Simulation summary

formula & symmetry & method & volume [Å³ per atom] \\
\hline
YNiPt4 & Cmmm & PET-OMat-S (machine-learned potential) & 17.3 \\
Al3GaSb3As & R3m & PBEsol & 27.5 \\